r2SCAN + SOC predicts that holes in Ba2ZrGeO6 in Fm-3m has a Seebeck coefficient at 300 K (doping 1e+18 per cm³) of 743 μV/K, a Seebeck coefficient at 300 K (doping 1e+19 per cm³) of 545 μV/K, a Seebeck coefficient at 300 K (doping 1e+20 per cm³) of 349 μV/K and a Seebeck coefficient at 300 K (doping 1e+21 per cm³) of 164 μV/K.
r2SCAN + SOC predicts that free holes in AgGa(SeO4)2 in C2/m, no. 12 (remark: The holes are so heavy that they may hop rather than move in bands, which the calculation assumes) has a Seebeck coefficient at 600 K (doping 1e+18 per cm³) of 806 μV/K, a Seebeck coefficient at 600 K (doping 1e+19 per cm³) of 608 μV/K, a Seebeck coefficient at 600 K (doping 1e+20 per cm³) of 409 μV/K and a Seebeck coefficient at 600 K (doping 1e+21 per cm³) of 208 μV/K.